Calculated properties

formula  space group  case  functional  remark  result
trigonal Fe₃Co₂Ni₅  P3m1, no. 156  Zn_{Co} center (next to 6 Co and 6 Ni), dopant: Zn, 12.5%  N12  -  density of states N(E) averaged over approximately EF ± 0.4 eV 1.351 states/eV per atom; spin polarization P close to the Fermi level -33.74 %; total spin moment ms of the cell 49.27 μB; largest atomic spin magnetic moment 2.361 μB
tetragonal Co₂NiAg  I4/mmm, no. 139  Au_{Co} center, 1/18 substitution  TM  -  density of states N(E) averaged over approximately EF ± 0.4 eV 1.044 states/eV per atom; spin polarization P close to the Fermi level -70.50 %; total spin moment ms of the cell 35.1 μB; largest atomic spin magnetic moment 1.825 μB
cubic PuRh₃  Pm3̄m, no. 221  neutral Vac_{Pu} center, supercell of 32 atoms  vdW-DF2  -  density of states N(E) averaged over approximately EF ± 0.4 eV 1.604 states/eV per atom; spin polarization P close to the Fermi level 48.23 %; total spin moment ms of the cell 24.2 μB; largest atomic spin magnetic moment 4.142 μB
monoclinic Ca₃Ir₂Si₄  C2/m, no. 12  -  r²SCAN+rVV10  -  density of states N(E) averaged over approximately EF ± 0.4 eV 0.388 states/eV per atom
monoclinic La₄MoSeS₂Te₈  Cm, no. 8  -  optB88-vdW  doubtful  density of states N(E) averaged over approximately EF ± 0.4 eV 0.465 states/eV per atom
rhombohedral PtNi₃GeSi₃  R3, no. 146  -  HSE  -  density of states N(E) averaged over approximately EF ± 0.4 eV 0.271 states/eV per atom
trigonal BaSi2  P-3m1  neutral Au interstitial, 27-atom cell  AM05  -  density of states N(E) averaged over approximately EF ± 0.4 eV 0.308 states/eV per atom
B2 VRu  -  Bi_{Ru} center, 1/16 substitution  GGA-PBEsol  -  density of states N(E) averaged over approximately EF ± 0.4 eV 1.488 states/eV per atom
triclinic Hf₃Te  P1, no. 1  neutral Vac_{Te} center, supercell of 32 atoms  GGA-PBEsol  -  density of states N(E) averaged over approximately EF ± 0.4 eV 0.755 states/eV per atom
orthorhombic ZrI₂Cl  Amm2, no. 38  Te_{I} center (site 2 of 3), 1/16 substitution  rVV10  -  density of states N(E) averaged over approximately EF ± 0.4 eV 0.431 states/eV per atom
tetragonal Ag₂₀FeCu₁₁  I4mm, no. 107  -  LDA  -  density of states N(E) averaged over approximately EF ± 0.4 eV 0.372 states/eV per atom; spin polarization P close to the Fermi level -24.20 %; largest atomic spin magnetic moment 2.880 μB
PtTe  R-3m  Ca substituting for Pt, 3.85% Ca  HSE  -  density of states N(E) averaged over approximately EF ± 0.4 eV 0.388 states/eV per atom
tetragonal Ta₄CrFe₃  P4/mmm, no. 123  neutral Vac_{Ta} center (next to 8 Fe), supercell of 32 atoms  GGA-PBEsol  -  density of states N(E) averaged over approximately EF ± 0.4 eV 0.803 states/eV per atom; spin polarization P close to the Fermi level 19.34 %; total spin moment ms of the cell 2.579 μB; largest atomic spin magnetic moment 0.668 μB
hexagonal Ti₆Ga₂P  P6̄2m, no. 189  Mn_{Ti} center (12-fold site), 1/18 substitution  r²SCAN  -  density of states N(E) averaged over approximately EF ± 0.4 eV 0.735 states/eV per atom
cubic Y₄Si₃  I4̄3d, no. 220  neutral Vac_{Y} center, supercell of 28 atoms  HSEsol  -  density of states N(E) averaged over approximately EF ± 0.4 eV 0.379 states/eV per atom
orthorhombic Sr₂NiSi₃  Pmm2, no. 25  Cu_{Ni} center, 1/4 substitution  r²SCAN  -  density of states N(E) averaged over approximately EF ± 0.4 eV 0.358 states/eV per atom
monoclinic Hf₄TaSe₁₀  C2/m, no. 12  neutral Hᵢ center, supercell of 30 atoms  vdW-DF  -  density of states N(E) averaged over approximately EF ± 0.4 eV 0.217 states/eV per atom
CaCu4Sb2  P42/mnm  -  r²SCAN  -  density of states N(E) averaged over approximately EF ± 0.4 eV 0.247 states/eV per atom
γ-Ti₃O₅  -  W_{Ti} center (site 1 of 2), dopant: W, 16.7%  AM05  -  density of states N(E) averaged over approximately EF ± 0.4 eV 0.468 states/eV per atom
monoclinic Sn₃Ge₃Si₂  Pm, no. 6  P_{Sn} center (next to 2 Ge, 1 Si and 1 Sn), 1/12 substitution  LDA  -  density of states N(E) averaged over approximately EF ± 0.4 eV 0.156 states/eV per atom
LaRhSn5  P4/mmm  neutral Rh-on-La antisite, 28-atom cell  r²SCAN+SOC  -  density of states N(E) averaged over approximately EF ± 0.4 eV 0.418 states/eV per atom
tetragonal MgLa₂YO  P4/mmm, no. 123  neutral Y_{Mg} center, supercell of 40 atoms  r²SCAN  -  density of states N(E) averaged over approximately EF ± 0.4 eV 0.804 states/eV per atom
monoclinic Hf₂Fe₇  C2/m, no. 12  neutral Oᵢ center, supercell of 36 atoms  r²SCAN  -  density of states N(E) averaged over approximately EF ± 0.4 eV 0.562 states/eV per atom; spin polarization P close to the Fermi level -23.49 %; total spin moment ms of the cell 63.03 μB; largest atomic spin magnetic moment 2.739 μB
trigonal Mg₃Y₃PdCuAl  P3, no. 143  -  GGA-PBEsol  -  density of states N(E) averaged over approximately EF ± 0.4 eV 0.739 states/eV per atom
monoclinic TiNiAl₅  Cm, no. 8  -  LDA  -  density of states N(E) averaged over approximately EF ± 0.4 eV 0.610 states/eV per atom
Hf3Rh2Al3  P-62m  -  r²SCAN+SOC  -  density of states N(E) averaged over approximately EF ± 0.4 eV 0.455 states/eV per atom
BaPt4Al6  P-6m2  neutral Pt vacancy (8-fold site), 33-atom cell  r²SCAN+rVV10+SOC  -  density of states N(E) averaged over approximately EF ± 0.4 eV 0.349 states/eV per atom
tetragonal Zr₇TiN₈  P4/mmm, no. 123  -  LDA  -  density of states N(E) averaged over approximately EF ± 0.4 eV 0.346 states/eV per atom
monoclinic MnAgIn₂SeS₃  Cm, no. 8  -  GGA-PBEsol  -  density of states N(E) averaged over approximately EF ± 0.4 eV 0.306 states/eV per atom; spin polarization P close to the Fermi level -55.60 %; largest atomic spin magnetic moment 3.749 μB; alloy formation enthalpy from the I4̄2m parent compounds MnAgIn₂Se₄ and MnAgIn₂S₄ 1.091 meV per atom
NbO  Pm-3m  Ga substituting for Nb, 1 in 12  PBEsol+U  -  density of states N(E) averaged over approximately EF ± 0.4 eV 0.361 states/eV per atom
monoclinic YIn₃  C2/m, no. 12  neutral In_{Y} center (site 2 of 2), supercell of 36 atoms  GAM  -  density of states N(E) averaged over approximately EF ± 0.4 eV 0.427 states/eV per atom
orthorhombic Sc₂IrCrO₈  Cmmm, no. 65  -  mBEEF  -  density of states N(E) averaged over approximately EF ± 0.4 eV 0.363 states/eV per atom; spin polarization P close to the Fermi level 51.82 %; largest atomic spin magnetic moment 1.817 μB